Simulation summary

## freestanding (101)-oriented tetragonal HfO2 (P42/nmc) thin film with a thickness of 6 cation layers, indexed on a 3.6 × 3.6 × 5.2 Å cell, with 2 H2O taken up on each face, doped with 1 Si for Hf per 45 Å² cell, dopants in the middle layers
r2SCAN+rVV10 results
remark: not checked against measurements
mean Si ECoN: 4.0
mean silicon bond length ⟨d⟩: 1.688 Å
mean QTAIM charge of Si: 3.20 e
average change in bond vectors far from the dopants: 0.08 Å